Ba$_{2}$TiSnO$_{6}$ (P4/mmm); r2SCAN meta-GGA; calculated E$_{g}$: 2.12 eV
LiNi3Cu3Sn (Amm2), -0.8% biaxial strain in the (100) plane; r2SCAN meta-GGA; cell parameter a: 4.212 angstrom; unit-cell edge length b: 5.145 angstrom; length of lattice vector c: 8.970 angstrom; density ρ: 8.411 g/cc; average nearest-neighbour interatomic distance: 2.502 angstrom; minimum first-shell distance around Cu: 2.478 angstrom
Cs2LiInCl6 (R-3m), -1.6% biaxial strain in the (0001) plane; HSE06@PBE; calculated E$_{g}$: 4.75 eV
Ba$_{2}$ZrTiO$_{6}$ (P4/mmm), pressurized to 8 GPa; CHGNet 0.3.0+D3(BJ) (machine-learned potential); volume per atom: 13.4 A^3/atom
NiAsS$_{3}$ (C2/m), using the NiPS$_{3}$ cell parameters; DFT-LDA; density of states N(E) averaged over approximately E$_{F}$ ± 0.2 eV: 0.748 states/eV per atom
ordered In$_{0.5}$Ga$_{0.5}$Se (P4/mmm); PW91; volume per atom: 24.2 A^3/atom
Ba2FeO6Sn (P4/mmm, no. 123), -1.5% uniaxial strain along [001]; GGA-PBEsol; volume per atom: 13.0 A^3/atom
ZrNb$_{5}$N$_{6}$ (Cmmm), pressurized to 6 GPa; r2SCAN meta-GGA; maximum distance from N to its first-shell neighbors: 2.314 angstrom; ΔV/V$_{0}$: -1.917 %
SrMn$_{2}$O$_{4}$ (C2/c); MACE-MPA-0 (machine-learned potential); volume per atom: 13.4 A^3/atom
AlSi$_{3}$ (P$\bar{6}$m2); GGA-PBE; lowest optical phonon frequency at Γ (imaginary shown as negative): -41.69 1/cm
NiGaAlO4 (Imma); PBE+U; heat of formation: -2.36 eV atom⁻¹
L10 iron platinum (P4/mmm), +1% (001) biaxial strain, out-of-plane dimension fixed; SevenNet-0 (machine-learned potential) (remark: without LO-TO splitting); highest Γ-point phonon frequency: 135 1/cm
BaSb$_{2}$ (C2/m); PBE+D3 (remark: doubtful: it includes the strain energy of another functional's geometry); energy per atom referenced to the P21/m structure: 79.86 meV/atom
TiCrSe3 (R3c); GGA-PBE; density of states N(E) averaged over approximately E$_{F}$ ± 0.2 eV: 0.657 states/eV per atom; spin polarisation near the Fermi level: -23.92 %
BiIn$_{3}$Se$_{2}$Te$_{4}$ (R3m); rev-vdW-DF2; density of states N(E) averaged over approximately E$_{F}$ ± 0.2 eV: 0.248 states/eV per atom
Cs2PtCl6 (cesium hexachloroplatinate(IV)) (#225), -0.75% uniaxial strain along [001]; GGA-PBE; strain energy E$_{s}$: 0.063 meV/atom; uniaxial tensile stress (negative in compression): -0.082 GPa
BaSr2Ti3O9 (Cmmm); revPBE; volume per atom: 12.7 A^3/atom
ordered Ga$_{0.5}$Al$_{0.5}$P (P3m1), pressurized to 1 GPa; PW91 (remark: without LO-TO splitting); highest Γ-point phonon frequency: 431 1/cm
Ca2OF2 (Cmmm), at 4.5 GPa; GGA-PBEsol; electron band mass: 0.65 m_0
orthorhombic tridymite (silica) (C222$_{1}$), -4.5% axial strain along [010] at fixed cross-section; rigid-ion Morse (force field); strain energy E$_{s}$: 7.830 meV/atom; uniaxial tensile stress (negative in compression): -3.349 GPa
Y$_{8}$O$_{8}$STe$_{3}$ (P4/mmm); GGA-PBE; calculated E$_{g}$: 1.07 eV
Sc3C2I (P-3m1); GGA-PBE; lowest optical phonon frequency at Γ (imaginary shown as negative): 65.14 1/cm
Ga$_{2}$PI (R3m); PBE0@PBE; calculated E$_{g}$: 1.49 eV
RbKAs$_{2}$F$_{12}$ (P$\bar{1}$), +1.6% (001) biaxial strain; MACE-MPA-0 (machine-learned potential); strain energy E$_{s}$: 0.636 meV/atom; avg. in-plane stress (+ = tension): 0.386 GPa